Relaxed structures from a DFT study of F on C's site next to a vacancy of C in SiC (P63mc); 4H polytype

They can include metastable forms, forms that only their symmetry keeps from distorting, and reference structures, such as a clean host or a free molecule. Many lattices were held, and may come from another functional. Learned potentials proposed many of the starting structures, and made any amorphous part.

A supercell with the defect (78 C, 1 F and 80 Si atoms, charge +2, net moment 1 μB), relaxed in r2SCAN:
159
Lattice="-6.1558 10.6622 0 7.6948 -2.6655 -10.0772 -12.3116 -5.3311 0" pbc="T T T"
Si -0.034 -5.354 -10.062
Si 1.519 -2.678 -10.074
Si -0.002 0.003 -10.076
Si 3.068 0 -10.074
Si -4.651 2.641 -10.057
Si 1.538 2.675 -10.073
Si -3.103 5.316 -10.068
C -3.114 -5.351 -8.205
C -6.181 -5.33 -8.198
C -7.698 -2.675 -8.196
C -4.608 -2.69 -8.194
C -1.544 -2.675 -8.19
C 1.514 -2.679 -8.185
C 4.587 -2.656 -8.194
C -6.095 -0.081 -8.196
C -3.065 -0.006 -8.187
C 0.004 0.014 -8.187
C 3.063 0.003 -8.186
C -9.14 0.078 -8.222
C -4.672 2.637 -8.169
C -1.545 2.676 -8.189
C 1.552 2.719 -8.186
C -6.209 5.275 -8.173
C -3.1 5.319 -8.18
C 0.028 5.38 -8.205
F -11.083 2.838 -8.068
Si -8.469 1.905 -7.685
Si -6.166 -3.532 -7.554
Si -3.08 -3.543 -7.553
Si -7.658 -0.901 -7.569
Si -4.582 -0.922 -7.555
Si -1.531 -0.884 -7.558
Si 1.525 -0.889 -7.558
Si 0.007 1.801 -7.56
Si 3.072 1.79 -7.561
Si -1.551 4.442 -7.554
Si 1.602 4.527 -7.563
Si -3.121 7.095 -7.553
Si -4.659 -6.031 -7.485
Si -0.025 -3.578 -7.549
Si 4.585 -0.875 -7.548
Si -6.148 1.645 -7.452
Si -3.092 1.77 -7.549
Si -7.772 4.434 -7.476
Si -4.649 4.411 -7.539
Si -0.175 7.054 -7.495
C -7.697 -6.214 -5.663
C -6.156 -3.553 -5.661
C -3.077 -3.559 -5.662
C -9.23 -3.544 -5.669
C -7.671 -0.888 -5.671
C -4.604 -0.903 -5.659
C -1.533 -0.888 -5.661
C 1.538 -0.885 -5.663
C -10.747 -0.849 -5.68
C -12.296 1.793 -5.678
C -9.141 1.834 -5.75
C -3.062 1.777 -5.658
C 0.012 1.791 -5.665
C -10.776 4.462 -5.664
C -1.527 4.454 -5.667
C -6.154 7.107 -5.661
C -3.073 7.11 -5.665
C -6.097 1.755 -5.575
C -4.615 4.436 -5.648
C -7.689 4.46 -5.609
Si -10.758 -2.637 -5.066
Si -9.192 0.039 -5.085
Si 0.001 0.008 -5.056
Si 3.074 0.011 -5.053
Si -10.711 2.667 -5.093
Si -1.529 2.673 -5.051
Si -4.616 7.997 -5.052
Si -6.176 -5.317 -5.018
Si -7.693 -2.659 -5.035
Si -4.615 -2.669 -5.028
Si -1.537 -2.666 -5.045
Si -12.293 0.001 -5.042
Si -6.133 -0.019 -5.006
Si -3.076 -0.003 -5.045
Si -13.853 2.678 -5.034
Si -7.647 2.67 -4.998
Si -4.586 2.661 -5.004
Si -9.223 5.345 -5.005
Si -6.141 5.34 -5.019
Si -3.075 5.331 -5.037
C -9.236 -5.335 -3.165
C -10.768 -2.641 -3.177
C -12.305 0.008 -3.161
C -9.222 0.018 -3.176
C -3.091 -0.005 -3.154
C -13.842 2.662 -3.161
C -10.756 2.665 -3.19
C -1.539 2.678 -3.16
C -3.074 5.332 -3.151
C -7.704 7.991 -3.154
C -4.612 7.989 -3.165
C -7.699 -2.674 -3.14
C -4.623 -2.674 -3.14
C -6.156 -0.017 -3.125
C -0.007 0.004 -3.136
C -7.681 2.669 -3.123
C -4.606 2.668 -3.123
C -12.322 5.331 -3.136
C -9.244 5.332 -3.132
C -6.154 5.333 -3.136
Si -10.752 -4.411 -2.594
Si -1.579 0.91 -2.573
Si -6.155 8.849 -2.573
Si -7.714 -4.451 -2.503
Si -12.309 -1.767 -2.537
Si -9.228 -1.76 -2.535
Si -6.163 -1.789 -2.5
Si -3.09 -1.782 -2.522
Si -13.847 0.886 -2.525
Si -10.76 0.894 -2.537
Si -7.69 0.889 -2.512
Si -4.627 0.887 -2.51
Si -15.383 3.545 -2.545
Si -12.3 3.547 -2.531
Si -9.227 3.55 -2.515
Si -6.147 3.558 -2.5
Si -3.078 3.56 -2.513
Si -10.784 6.216 -2.5
Si -7.697 6.214 -2.512
Si -4.613 6.213 -2.518
C -10.791 -4.418 -0.68
C -15.382 3.518 -0.662
C -12.319 -1.776 -0.638
C -9.247 -1.78 -0.629
C -6.181 -1.799 -0.605
C -13.849 0.878 -0.633
C -10.771 0.889 -0.636
C -7.701 0.887 -0.618
C -4.631 0.883 -0.615
C -1.577 0.897 -0.64
C -12.307 3.543 -0.633
C -9.236 3.555 -0.623
C -6.157 3.561 -0.61
C -3.081 3.551 -0.62
C -13.912 6.186 -0.575
C -10.803 6.208 -0.607
C -7.704 6.227 -0.618
C -4.618 6.217 -0.628
C -9.251 8.88 -0.624
C -6.153 8.864 -0.643
Si -0.022 -0.002 -0.494
Si -10.79 -2.648 -0.024
Si -12.309 0.003 -0.01
Si -9.239 0.001 -0.004
Si -3.112 -0.015 -0.009
Si -13.831 2.647 -0.003
Si -16.898 2.653 -0.008
Si -10.769 2.663 0
Si -1.544 2.685 -0.014
Si -15.488 5.261 -0.018
Si -9.249 5.329 0.001
Si -3.078 5.33 -0.004
Si -7.716 8 -0.016

A supercell with the defect (46 C, 1 F and 48 Si atoms, charge +2, net moment 1 μB), relaxed in r2SCAN:
95
Lattice="9.2337 5.3311 0 -9.2337 5.3311 0 0 5.3311 10.0772" pbc="T T T"
Si -6.146 5.313 0.003
Si 3.041 5.303 0.01
Si -4.649 7.98 0.012
C -6.102 5.254 1.886
C -3.091 5.339 1.886
C -0.041 5.328 1.872
C 3.023 5.269 1.902
C 6.169 5.347 1.882
C -4.671 7.98 1.903
C -1.545 8.046 1.889
C 1.524 7.978 1.883
C 4.598 7.962 1.889
C 0.086 10.742 1.858
F -1.857 2.804 2.003
Si 0.764 1.919 2.396
Si -4.611 4.409 2.538
Si 4.586 4.414 2.539
Si -3.097 7.148 2.534
Si -0.019 7.143 2.521
Si 3.034 7.075 2.533
Si 1.569 9.764 2.508
Si -1.485 9.851 2.521
Si 1.448 4.427 2.591
Si -1.572 4.638 2.592
Si -6.152 6.982 2.625
Si 5.99 7.026 2.588
C 0.096 12.495 4.325
C -1.532 4.455 4.406
C -3.058 7.115 4.422
C 0.009 7.112 4.412
C 3.093 7.106 4.417
C 6.177 7.113 4.408
C -4.603 9.769 4.423
C -1.511 9.8 4.406
C 1.565 9.774 4.401
C 4.632 9.764 4.425
C 1.554 4.458 4.458
C -6.095 7.086 4.5
Si -3.086 5.339 5.049
Si -1.523 8.015 5.024
Si 1.553 8.003 5.027
Si 7.757 7.995 4.983
Si -3.059 10.657 5.037
Si 0.041 10.706 4.979
Si 0.017 5.344 5.051
Si 3.099 5.339 5.051
Si -7.648 8.002 5.074
Si -4.59 7.994 5.067
Si 4.62 8.003 5.058
Si 3.095 10.645 5.074
C -0.001 5.327 6.923
C -4.615 7.995 6.947
C -1.542 8.005 6.937
C 1.54 7.992 6.914
C 4.613 7.994 6.941
C -6.147 10.66 6.93
C -3.076 10.674 6.92
C 0.009 10.693 6.883
C 6.15 10.658 6.929
C -1.529 13.33 6.886
C 1.549 13.331 6.949
C 3.077 10.643 6.957
Si -1.54 6.194 7.513
Si 1.545 6.213 7.537
Si -3.108 8.908 7.519
Si 0.021 8.922 7.479
Si 6.156 8.876 7.55
Si -1.533 11.564 7.532
Si -6.156 8.888 7.569
Si 3.063 8.871 7.579
Si 4.606 11.543 7.567
Si -4.619 11.553 7.561
Si 1.542 11.555 7.559
Si 0.001 14.21 7.552
C -1.545 6.2 9.445
C 1.54 6.184 9.421
C -3.114 8.892 9.45
C -0.02 8.913 9.396
C -1.552 11.562 9.438
C -0.016 14.214 9.445
C 3.02 8.849 9.501
C -6.163 8.874 9.461
C 6.132 8.882 9.455
C -4.621 11.544 9.455
C 1.522 11.542 9.456
C 4.592 11.529 9.464
Si -1.559 7.995 9.616
Si 1.444 7.932 10.051
Si -9.212 10.65 10.068
Si -3.08 10.681 10.065
Si -0.023 10.682 10.053
Si 6.13 10.653 10.067
Si -1.552 13.34 10.072
Si 1.524 13.321 10.069
Si 4.587 13.299 10.073

A supercell with the defect (46 C, 1 F and 48 Si atoms, charge +2, net moment 1 μB), relaxed in HSE06:
95
Lattice="9.2337 5.3311 0 -9.2337 5.3311 0 0 5.3311 10.0772" pbc="T T T"
Si -6.146 5.314 0.002
Si 3.041 5.304 0.01
Si -4.65 7.981 0.012
C -6.101 5.253 1.885
C -3.092 5.34 1.886
C -0.041 5.328 1.872
C 3.023 5.269 1.902
C 6.169 5.346 1.883
C -4.674 7.98 1.904
C -1.546 8.046 1.889
C 1.524 7.978 1.883
C 4.597 7.962 1.888
C 0.087 10.745 1.859
F -1.86 2.806 2.006
Si 0.765 1.909 2.402
Si -4.611 4.408 2.538
Si 4.586 4.415 2.539
Si -3.098 7.148 2.534
Si -0.019 7.143 2.521
Si 3.033 7.074 2.532
Si 1.569 9.763 2.508
Si -1.484 9.85 2.52
Si 1.449 4.431 2.592
Si -1.572 4.64 2.593
Si -6.151 6.979 2.627
Si 5.989 7.027 2.588
C 0.098 12.496 4.321
C -1.532 4.455 4.407
C -3.057 7.115 4.423
C 0.009 7.112 4.412
C 3.094 7.106 4.416
C 6.177 7.113 4.409
C -4.602 9.769 4.423
C -1.51 9.8 4.407
C 1.566 9.774 4.401
C 4.633 9.764 4.424
C 1.554 4.457 4.458
C -6.094 7.085 4.501
Si -3.086 5.339 5.049
Si -1.522 8.015 5.025
Si 1.554 8.003 5.027
Si 7.758 7.995 4.983
Si -3.059 10.657 5.036
Si 0.043 10.707 4.978
Si 0.017 5.344 5.051
Si 3.099 5.338 5.05
Si -7.646 8.002 5.074
Si -4.589 7.994 5.067
Si 4.62 8.002 5.058
Si 3.096 10.644 5.074
C -0.001 5.327 6.923
C -4.616 7.994 6.948
C -1.542 8.005 6.939
C 1.54 7.992 6.913
C 4.613 7.994 6.941
C -6.146 10.66 6.93
C -3.076 10.674 6.92
C 0.01 10.694 6.882
C 6.15 10.658 6.929
C -1.529 13.33 6.887
C 1.549 13.331 6.949
C 3.077 10.642 6.957
Si -1.54 6.193 7.513
Si 1.545 6.213 7.536
Si -3.108 8.909 7.519
Si 0.021 8.922 7.477
Si 6.156 8.876 7.55
Si -1.532 11.564 7.532
Si -6.156 8.889 7.569
Si 3.063 8.871 7.58
Si 4.607 11.543 7.567
Si -4.619 11.553 7.561
Si 1.543 11.555 7.559
Si 0.001 14.21 7.552
C -1.545 6.2 9.445
C 1.54 6.185 9.421
C -3.115 8.893 9.449
C -0.02 8.914 9.394
C -1.552 11.562 9.438
C -0.017 14.214 9.446
C 3.019 8.849 9.502
C -6.164 8.875 9.46
C 6.131 8.882 9.455
C -4.622 11.544 9.455
C 1.522 11.543 9.455
C 4.592 11.529 9.464
Si -1.559 7.996 9.611
Si 1.443 7.933 10.048
Si -9.212 10.651 10.068
Si -3.081 10.682 10.064
Si -0.023 10.683 10.052
Si 6.13 10.653 10.067
Si -1.553 13.341 10.072
Si 1.524 13.322 10.068
Si 4.587 13.299 10.072

A supercell with the defect (46 C, 1 F and 48 Si atoms, charge +2, net moment 1 μB), relaxed in PBEsol:
95
Lattice="9.2337 5.3311 0 -9.2337 5.3311 0 0 5.3311 10.0772" pbc="T T T"
Si -6.147 5.316 0.002
Si 3.042 5.304 0.008
Si -4.648 7.981 0.01
C -6.104 5.26 1.885
C -3.092 5.339 1.884
C -0.031 5.33 1.868
C 3.024 5.267 1.902
C 6.167 5.338 1.881
C -4.673 7.979 1.901
C -1.545 8.046 1.889
C 1.524 7.981 1.881
C 4.594 7.963 1.886
C 0.084 10.749 1.863
F -1.839 2.782 1.958
Si 0.739 1.916 2.399
Si -4.61 4.41 2.539
Si 4.588 4.415 2.538
Si -3.097 7.147 2.534
Si -0.017 7.142 2.521
Si 3.032 7.073 2.533
Si -1.484 9.849 2.521
Si 1.568 9.767 2.509
Si 1.453 4.417 2.587
Si -1.564 4.643 2.59
Si -6.156 6.991 2.62
Si 5.985 7.019 2.585
C 0.094 12.495 4.316
C -1.531 4.453 4.406
C -3.056 7.115 4.422
C 0.01 7.112 4.411
C 3.094 7.107 4.416
C 6.179 7.114 4.407
C -4.601 9.769 4.422
C -1.51 9.798 4.406
C 1.565 9.774 4.401
C 4.633 9.765 4.424
C 1.555 4.457 4.456
C -6.096 7.087 4.498
Si -3.085 5.34 5.049
Si 3.1 5.339 5.05
Si -1.521 8.015 5.026
Si 1.553 8.003 5.028
Si 7.758 7.994 4.983
Si -3.058 10.656 5.037
Si 0.041 10.707 4.978
Si 0.018 5.345 5.051
Si -7.647 8.002 5.072
Si -4.588 7.995 5.067
Si 4.62 8.003 5.057
Si 3.095 10.645 5.073
C -0.001 5.328 6.925
C -4.616 7.995 6.949
C -1.541 8.005 6.937
C 1.539 7.993 6.915
C 4.612 7.995 6.941
C -6.147 10.661 6.93
C -3.075 10.675 6.92
C 0.009 10.695 6.881
C 6.151 10.659 6.93
C -1.529 13.331 6.885
C 1.548 13.332 6.948
C 3.076 10.643 6.957
Si -1.54 6.2 7.519
Si 1.544 6.215 7.537
Si -3.103 8.907 7.524
Si 0.018 8.922 7.482
Si 6.157 8.877 7.549
Si -1.532 11.565 7.531
Si -6.156 8.89 7.568
Si 3.062 8.871 7.581
Si 4.606 11.543 7.566
Si -4.619 11.554 7.561
Si 1.542 11.556 7.558
Si 0 14.211 7.552
C -1.545 6.198 9.45
C 1.539 6.186 9.424
C -0.017 8.916 9.4
C -1.552 11.562 9.437
C -0.018 14.214 9.445
C 3.019 8.849 9.504
C -6.165 8.876 9.459
C -3.117 8.894 9.452
C 6.131 8.88 9.453
C -4.623 11.545 9.454
C 1.524 11.545 9.454
C 4.592 11.529 9.463
Si -1.558 7.997 9.662
Si 1.445 7.934 10.063
Si -9.214 10.65 10.069
Si -3.082 10.682 10.063
Si -0.02 10.685 10.05
Si 6.13 10.651 10.065
Si -1.553 13.34 10.072
Si 1.524 13.323 10.067
Si 4.585 13.3 10.07

A supercell with the defect (46 C, 1 F and 48 Si atoms, charge +2, net moment 1 μB), relaxed in RPBE:
95
Lattice="9.2337 5.3311 0 -9.2337 5.3311 0 0 5.3311 10.0772" pbc="T T T"
Si -6.148 5.316 0.002
Si 3.041 5.304 0.009
Si -4.649 7.981 0.01
C -6.102 5.259 1.884
C -3.092 5.338 1.883
C -0.03 5.331 1.868
C 3.023 5.265 1.902
C 6.166 5.337 1.881
C -4.673 7.979 1.902
C -1.545 8.046 1.889
C 1.524 7.982 1.881
C 4.594 7.963 1.886
C 0.082 10.752 1.863
F -1.826 2.768 1.951
Si 0.754 1.925 2.393
Si -4.61 4.409 2.539
Si 4.587 4.414 2.538
Si -3.097 7.148 2.534
Si -0.016 7.143 2.521
Si 3.032 7.073 2.532
Si -1.484 9.85 2.521
Si 1.567 9.77 2.509
Si 1.452 4.411 2.585
Si -1.563 4.653 2.592
Si -6.156 6.991 2.62
Si 5.984 7.017 2.585
C 0.093 12.497 4.313
C -1.531 4.454 4.407
C -3.056 7.116 4.422
C 0.011 7.112 4.411
C 3.094 7.107 4.416
C 6.18 7.115 4.407
C -4.601 9.77 4.422
C -1.51 9.799 4.406
C 1.565 9.775 4.401
C 4.633 9.765 4.424
C 1.555 4.456 4.455
C -6.095 7.087 4.498
Si -3.085 5.341 5.049
Si 3.1 5.339 5.049
Si -1.521 8.016 5.026
Si 1.553 8.004 5.028
Si 7.759 7.994 4.981
Si -3.058 10.657 5.036
Si 0.042 10.708 4.977
Si 0.019 5.345 5.051
Si -7.648 8.002 5.07
Si -4.588 7.996 5.067
Si 4.621 8.003 5.057
Si 3.095 10.645 5.074
C -0.001 5.328 6.925
C -4.616 7.995 6.949
C -1.541 8.006 6.938
C 1.539 7.993 6.915
C 4.612 7.995 6.941
C -6.147 10.661 6.93
C -3.075 10.675 6.92
C 0.009 10.695 6.882
C 6.151 10.659 6.93
C -1.529 13.331 6.884
C 1.548 13.331 6.947
C 3.076 10.642 6.958
Si -1.54 6.199 7.52
Si 1.545 6.216 7.538
Si -3.104 8.908 7.524
Si 0.019 8.922 7.484
Si 6.157 8.877 7.549
Si -1.532 11.566 7.531
Si -6.156 8.89 7.567
Si 3.061 8.87 7.583
Si 4.606 11.543 7.567
Si -4.619 11.554 7.561
Si 1.542 11.556 7.558
Si 0 14.211 7.551
C -1.546 6.199 9.45
C 1.539 6.187 9.424
C -0.018 8.915 9.403
C -1.552 11.563 9.436
C -0.018 14.215 9.445
C 3.017 8.848 9.506
C -6.166 8.876 9.458
C -3.118 8.895 9.451
C 6.131 8.88 9.453
C -4.623 11.545 9.453
C 1.524 11.545 9.454
C 4.591 11.529 9.463
Si -1.56 7.997 9.653
Si 1.442 7.934 10.072
Si -9.214 10.652 10.07
Si -3.082 10.683 10.062
Si -0.021 10.686 10.05
Si 6.129 10.651 10.065
Si -1.553 13.34 10.071
Si 1.523 13.324 10.067
Si 4.585 13.3 10.069
